Simulation summary

We ran PBEsol ΔSCF on r2SCAN+rVV10 geometries on an O atom (bonded to C, and to Ir of the surface) of intact adsorbed hexafluoroacetylacetone (enol) on (2×2) phase of fcc-site O on Ir(111) at 1/4 ML coverage (coverage 0.98 per nm²) (remark: not checked against measurements; a bond of the surface opens) and found that its core-level O 1s binding-energy shift (relative to O bonded to C in gaseous Hhfac, after adding the adsorbate-free surface's work function) is -1.80 eV.